Computed values

Crystal, Space group, Theory, Remark, Result
TlFeS2, C2/m, PBEsol, not the ground state; doubtful, formation energy -0.42 eV/atom
Lu2BrClI4, Pm, mTASK, doubtful, electron effective mass 0.96 m_e